Computed values

At the DFT-r2SCAN level, Ca4Cu5Ge3 (space group Cm) shows a volume of 18.8 A^3/atom.